Relaxed structures from a DFT study of Co on Ti's site in SrTiO3 (I4/mcm)

They can include metastable forms and reference structures, such as a clean host or a free molecule. Learned potentials proposed many of the starting structures, and made any amorphous part.

A periodic cell (CoO78Sr26Ti25, charge -2, net moment 3 μB), relaxed in HSE06:
130
Lattice="11.0356 -5.5178 0 8.2767 8.2767 3.913 -2.7588 2.759 11.7386" pbc="T T T"
Sr 11.014 -2.787 1.939
O 8.273 -2.625 1.91
O 5.52 -0.078 1.907
O 11.045 -0.089 1.895
Sr 2.691 -0.005 1.937
O 2.779 2.883 1.911
Sr 8.233 -0.004 1.957
Sr 5.476 2.763 1.965
O 9.583 -4.206 3.831
O 4.062 1.288 3.795
O 9.586 1.287 3.797
O 15.076 1.275 3.809
O 1.315 1.464 3.829
O 6.837 1.46 3.788
O 12.341 1.471 3.776
O 9.63 6.754 3.815
O 6.741 6.917 3.797
Ti 8.215 -2.752 3.93
O 4.245 -1.456 3.941
O 9.757 -1.449 3.924
O 6.987 -1.29 3.937
O 12.506 -1.297 3.93
Ti 5.453 0.007 3.931
Ti 10.976 0.007 3.93
Ti 2.737 2.802 3.931
Ti 8.217 2.767 3.931
Ti 13.733 2.767 3.927
O 4.215 4.027 3.943
O 9.762 4.034 3.944
O 15.255 4.074 3.937
O 6.989 4.196 3.932
O 12.528 4.205 3.93
Ti 10.957 5.526 3.897
Ti 5.503 5.583 3.925
O 8.281 -2.836 5.796
O 5.531 0.128 5.81
O 11.063 0.114 5.803
O 2.768 2.677 5.827
O 8.284 2.664 5.815
O 13.807 2.662 5.812
Sr 16.56 2.765 5.845
O 5.523 5.593 5.836
O 11.074 5.603 5.838
Sr 10.999 -2.764 5.85
Sr 2.703 0.023 5.86
Sr 8.223 0.007 5.868
Sr 13.77 0.008 5.868
Sr 5.472 2.789 5.872
Sr 10.996 2.773 5.868
Sr 8.236 5.549 5.857
Sr 13.756 5.519 5.86
O 8.277 8.179 5.938
O 6.827 -1.432 7.688
O 9.603 -1.275 7.677
O 1.317 4.071 7.704
O 6.844 4.063 7.718
O 12.367 4.054 7.722
O 4.077 4.23 7.73
O 9.603 4.225 7.702
O 15.116 4.228 7.69
Ti 5.452 0.006 7.841
Ti 10.977 0.003 7.839
O 12.526 1.309 7.838
O 4.237 1.48 7.837
O 9.763 1.47 7.833
O 15.283 1.466 7.837
Ti 2.702 2.771 7.847
Ti 8.217 2.764 7.847
Ti 13.74 2.763 7.84
Ti 5.472 5.542 7.845
Ti 10.978 5.525 7.826
Ti 8.236 8.299 7.76
Ti 8.215 -2.75 7.851
O 1.486 1.319 7.869
O 7.004 1.316 7.854
O 6.985 6.813 7.89
O 9.765 6.964 7.878
O 8.284 -2.639 9.655
O 5.505 -0.065 9.715
O 11.047 -0.076 9.711
O 2.765 2.882 9.732
O 8.306 2.872 9.723
O 13.83 2.86 9.716
O 5.522 5.43 9.741
O 11.061 5.415 9.734
Sr 2.714 -0.002 9.788
Sr 8.238 -0.007 9.802
Sr -0.064 2.756 9.799
Sr 5.465 2.766 9.787
Sr 10.991 2.761 9.785
Sr 2.722 5.522 9.793
Sr 8.241 5.539 9.78
Sr 13.75 5.52 9.784
Sr 5.493 8.285 9.774
O 8.307 8.373 9.784
O 4.047 1.347 11.618
O 9.592 1.335 11.618
O 1.317 1.48 11.632
O 6.818 1.515 11.61
O 12.366 1.497 11.595
O 4.09 6.834 11.63
O 9.613 6.822 11.641
O 6.841 6.996 11.64
O 12.358 7.002 11.607
Co 8.263 -2.752 11.714
O 15.275 4.071 11.744
Ti 10.982 5.518 11.749
Ti 8.218 8.291 11.705
O 9.807 -1.394 11.771
O 6.923 -1.199 11.76
Ti 5.513 -0.041 11.764
Ti 10.994 -0.031 11.76
Ti 2.725 2.728 11.757
Ti 8.228 2.75 11.758
Ti 13.738 2.759 11.755
O 4.245 4.084 11.771
O 9.766 4.081 11.765
O 7.011 4.249 11.752
O 12.535 4.237 11.754
O 1.492 4.258 11.754
Ti 5.468 5.516 11.76
O 7.003 9.75 11.754
O 13.785 2.648 13.634
O 5.541 5.625 13.647
O 11.081 5.617 13.639
Sr 11 2.763 13.696
Sr 8.233 5.536 13.688
Sr 13.784 5.53 13.717
O 8.304 8.183 13.658
Sr 5.475 8.31 13.704
